Task: estimate the r2SCAN+rVV10 result for the reaction Si-O + H2 → Si-H + H-O of one molecule with one Si-O bond in vitreous Si4O5N2 (at one 1.65 Å bond picked for a low transition state and for a low product, with the attacked Si bonded to 2 O and 2 N, and the leaving O to 2 Si at an angle of 91° to the bond, with the molecule beside it, before it reacts) (remark: a learned potential made the glass).
Answer: q_Bader(attacked Si) 3.12 e, Bader effective charge of the departing O atom -1.62 e, q_Bader(attacking H of the molecule) -0.03 e and Bader charge on the transferred H atom 0.04 e

Q: What does r2SCAN+rVV10 give for the reaction Si-Si + HCl → Si-Cl + H-Si of one molecule with one Si-Si bond in amorphous SiO_x network with stoichiometry x = 1.75 (represented by Si40O70) (product, at a typical 2.29 Å Si–Si bond, attacked Si bonded to 3 O and 1 Si, leaving Si to 3 O and 1 Si at 108°, 109° and 111° to the bond) (remark: the glass is a bond-switching model)?
A: The q_Bader(attacked Si) is 3.19 e, the Bader effective charge of the departing Si atom is 3.14 e, the Bader charge of the molecule-derived Cl is -0.76 e and the Bader charge on the transferred H atom is -0.67 e.

Task: estimate the r2SCAN+rVV10 result for the reaction Si-O + H2S → Si-SH + H-O of one molecule with one Si-O bond in Si28B6P4O75 model of BPSG with three B and two P for every 14 Si (at one 1.6 Å bond picked for a low product, with the attacked Si bonded to 4 O, and the leaving O to 1 B and 1 Si at an angle of 140° to the bond, in the product) (remark: the glass is a bond-switching model).
Answer: q_Bader(attacked Si) 3.14 e, Bader effective charge of the departing O atom -1.50 e, Bader charge of the molecule-derived S -0.65 e and Bader charge on the transferred H atom 0.68 e

Task: estimate the r2SCAN+rVV10 result for the reaction Si-CH3 + H2S → Si-SH + CH4 of one molecule with one Si-CH3 bond in porous organosilicate glass (SiCOH) with two methyl groups to three Si (modelled as Si27C18O45H54) (at one 1.84 Å bond picked for a low transition state, with the attacked Si bonded to 3 O and 1 C, and the leaving C to 3 H and 1 Si at angles of 111°, 111° and 112° to the bond, before the molecule comes) (remark: the glass is a bond-switching model).
Answer: q_Bader(attacked Si) 3.16 e and Bader effective charge of the departing C atom -0.80 e

Q: What does r2SCAN+rVV10 give for the reaction Si-O + CH3OH → Si-OCH3 + H-O of one molecule with one Si-O bond in vitreous Si2N2O (typical bond of 1.64 Å prior to the molecule's approach, Si under attack bonded to 1 O and 3 N, departing O bonded to 2 Si, making 114° with the bond) (remark: a learned potential made the glass)?
A: The q_Bader(attacked Si) is 3.15 e and the Bader effective charge of the departing O atom is -1.63 e.

Q: What does r2SCAN+rVV10 give for the reaction Si-C + H2 → Si-H + H-C of one molecule with one Si-C bond in a-SiCN:H (21 at.% H, Si46N32C26H28) (at one 1.9 Å bond picked for a low product, with the attacked Si bonded to 2 N and 2 C, and the leaving C to 3 Si at angles of 110° and 117° to the bond, with the molecule beside it, before it reacts) (remark: the glass is a bond-switching model)?
A: The q_Bader(attacked Si) is 2.87 e, the Bader effective charge of the departing C atom is -2.46 e, the q_Bader(attacking H of the molecule) is 0.00 e and the Bader charge on the transferred H atom is -0.03 e.

Task: estimate the r2SCAN+rVV10 result for the reaction Si-O + HF → Si-F + H-O of one molecule with one Si-O bond in vitreous CaMgSi2O6 (single Si–O bond (1.6 Å) selected for a low-lying transition state, with the Si under attack coordinated by 4 O and the leaving O coordinated by 1 Si + 2 Ca, angles to the bond 94° and 134°, product state) (remark: a learned potential made the glass; other bonds change too; the attacked bond doesn't fully break).
Answer: q_Bader(attacked Si) 3.24 e, Bader effective charge of the departing O atom -1.50 e, Bader charge of the molecule-derived F -0.88 e and Bader charge on the transferred H atom 0.65 e

Task: estimate the r2SCAN+rVV10 result for the reaction Si-Si + H2 → Si-H + H-Si of one molecule with one Si-Si bond in hydrogenated silicon-rich silicon nitride (SRN, a-SiN:H, H atomic fraction 13%) represented by Si52N56H16 (at one 2.37 Å bond picked as typical, with the attacked Si bonded to 1 H, 2 N and 1 Si, and the leaving Si to 2 N and 2 Si at angles of 105°, 115° and 124° to the bond, before the molecule comes) (remark: the glass is a bond-switching model).
Answer: q_Bader(attacked Si) 2.29 e and Bader effective charge of the departing Si atom 1.63 e

Task: estimate the r2SCAN+rVV10 result for the reaction Si-O + H2 → Si-H + H-O of one molecule with one Si-O bond in vitreous MgSiO3 (unperturbed glass, typical 1.73 Å Si–O bond, attacked Si bonded to 4 O, the O that leaves bonded to 2 Si and 1 Mg at 94° and 158° to the bond) (remark: a learned potential made the glass).
Answer: q_Bader(attacked Si) 3.22 e and Bader effective charge of the departing O atom -1.67 e

Q: What does r2SCAN+rVV10 give for the reaction Si-O + NH3 → Si-NH2 + H-O of one molecule with one Si-O bond in amorphous Hf2Si2O5N2 (at one 1.59 Å bond picked as typical, with the attacked Si bonded to 4 O, and the leaving O to 1 Si and 1 Hf at an angle of 129° to the bond, at the transition state) (remark: a learned potential made the glass; the highest of 2 saddles; a higher saddle may lie on the way)?
A: The q_Bader(attacked Si) is 3.23 e, the Bader effective charge of the departing O atom is -1.41 e, the Bader charge of the molecule-derived N is -1.50 e and the Bader charge on the transferred H atom is 0.57 e.

Q: What does r2SCAN+rVV10 give for the reaction Si-O + H2S → Si-SH + H-O of one molecule with one Si-O bond in phosphosilicate glass with one P to eight Si (modelled as Si32P4O74) (at one 1.63 Å bond picked for a low product, with the attacked Si bonded to 4 O, and the leaving O to 2 Si at an angle of 137° to the bond, before the molecule comes) (remark: the glass is a bond-switching model)?
A: The q_Bader(attacked Si) is 3.26 e and the Bader effective charge of the departing O atom is -1.63 e.

Task: estimate the r2SCAN+rVV10 result for the reaction Si-O + HCl → Si-Cl + H-O of one molecule with one Si-O bond in vitreous Al2SiO5 (in the reaction product of one representative 1.59 Å bond between the attacked Si, bound to 4 O, and the leaving O, bridging 1 Si and 1 Al at 143°) (remark: a learned potential made the glass; the molecule splits at another bond first).
Answer: q_Bader(attacked Si) 3.19 e, Bader effective charge of the departing O atom -1.42 e, Bader charge of the molecule-derived Cl -0.74 e and Bader charge on the transferred H atom 0.61 e

Q: What does r2SCAN+rVV10 give for the reaction Si-N + CH3OH → Si-OCH3 + H-N of one molecule with one Si-N bond in amorphous SiBCN with 8 at.% H (Si28B24N54C8H10 model) (at one 1.77 Å bond picked for a low transition state, with the attacked Si bonded to 3 N and 1 C, and the leaving N to 1 H, 1 B and 1 Si at angles of 108° and 146° to the bond, with the molecule beside it, before it reacts) (remark: the glass is a bond-switching model; other bonds change too)?
A: The q_Bader(attacked Si) is 2.97 e, the Bader effective charge of the departing N atom is -1.90 e, the Bader charge of the molecule-derived O is -1.30 e and the Bader charge on the transferred H atom is 0.66 e.

Q: What does r2SCAN+rVV10 give for the reaction Si-C + CH3OH → Si-OCH3 + H-C of one molecule with one Si-C bond in amorphous hydrogenated silicon carbide (a-SiC:H) containing 42 at.% hydrogen (Si40C44H60 model) (at one 1.88 Å bond picked as typical, with the attacked Si bonded to 3 C and 1 Si, and the leaving C to 2 H and 2 Si at angles of 101°, 113° and 116° to the bond, with the molecule beside it, before it reacts) (remark: the glass is a bond-switching model)?
A: The q_Bader(attacked Si) is 2.09 e, the Bader effective charge of the departing C atom is -1.46 e, the Bader charge of the molecule-derived O is -1.19 e and the Bader charge on the transferred H atom is 0.61 e.

Q: What does r2SCAN+rVV10 give for the reaction Si-O + H2S → Si-SH + H-O of one molecule with one Si-O bond in organosilicate glass (SiCOH) with one methyl group to three Si (modelled as Si30C10O55H30) (at one 1.63 Å bond picked for a low product, with the attacked Si bonded to 3 O and 1 C, and the leaving O to 2 Si at an angle of 151° to the bond, in the product) (remark: the glass is a bond-switching model)?
A: The q_Bader(attacked Si) is 3.02 e, the Bader effective charge of the departing O atom is -1.47 e, the Bader charge of the molecule-derived S is -0.68 e and the Bader charge on the transferred H atom is 0.63 e.

Q: What does r2SCAN+rVV10 give for the reaction Si-O + CH3OH → Si-OCH3 + H-O of one molecule with one Si-O bond in organosilicate glass (SiCOH) with CH2 as a quarter of its bridges (modelled as Si32C16O48H32) (at one 1.62 Å bond picked as typical, with the attacked Si bonded to 3 O and 1 C, and the leaving O to 2 Si at an angle of 143° to the bond, at the transition state) (remark: the glass is a bond-switching model; a higher saddle may lie on the way)?
A: The q_Bader(attacked Si) is 3.16 e, the Bader effective charge of the departing O atom is -1.50 e, the Bader charge of the molecule-derived O is -1.37 e and the Bader charge on the transferred H atom is 0.66 e.

Task: estimate the r2SCAN+rVV10 result for the reaction Si-C + HCl → Si-Cl + H-C of one molecule with one Si-C bond in amorphous SiOC (9 at.% C, no H, modeled as Si42C10O64) (at one 1.89 Å bond picked as typical, with the attacked Si bonded to 3 O and 1 C, and the leaving C to 4 Si at angles of 107°, 114° and 117° to the bond, at the transition state) (remark: the glass is a bond-switching model).
Answer: q_Bader(attacked Si) 3.14 e, Bader effective charge of the departing C atom -2.25 e, Bader charge of the molecule-derived Cl -0.66 e and Bader charge on the transferred H atom 0.09 e

Q: What does r2SCAN+rVV10 give for the reaction Si-Si + CH3OH → Si-OCH3 + H-Si of one molecule with one Si-Si bond in silicon (amorphous, hydrogenated, 10 at.% H, cell formula H12Si108) (at one 2.38 Å bond picked as typical, with the attacked Si bonded to 4 Si, and the leaving Si to 4 Si at angles of 96°, 110° and 131° to the bond, in the product) (remark: a learned potential made the glass; the search may have missed a lower form)?
A: The q_Bader(attacked Si) is 0.73 e, the Bader effective charge of the departing Si atom is 0.32 e, the Bader charge of the molecule-derived O is -1.38 e and the Bader charge on the transferred H atom is -0.65 e.

Task: estimate the r2SCAN+rVV10 result for the reaction Si-CH3 + HBr → Si-Br + CH4 of one molecule with one Si-CH3 bond in methyl-terminated OSG (SiCOH) with Me/Si = 1.0 (Si22C22O33H66 cell) (at one 1.84 Å bond picked as typical, with the attacked Si bonded to O at 1.62, O at 1.63, O at 1.63 and C at 1.84 Å, and the leaving C to 3 H and 1 Si at angles of 111°, 111° and 111° to the bond, at the transition state) (remark: the glass is a bond-switching model).
Answer: q_Bader(attacked Si) 3.16 e, Bader effective charge of the departing C atom -0.40 e, Bader charge of the molecule-derived Br -0.66 e and Bader charge on the transferred H atom 0.03 e

Q: What does r2SCAN+rVV10 give for the reaction Si-O + NH3 → Si-NH2 + H-O of one molecule with one Si-O bond in a-SiO2 after densification (product of attack on a representative 1.62 Å Si–O bond, attacked Si initially coordinated by 4 O, leaving O by 2 Si at 137° to that bond) (remark: the glass is a bond-switching model; other bonds change too; the attacked bond doesn't fully break)?
A: The q_Bader(attacked Si) is 3.25 e, the Bader effective charge of the departing O atom is -1.47 e, the Bader charge of the molecule-derived N is -1.65 e and the Bader charge on the transferred H atom is 0.65 e.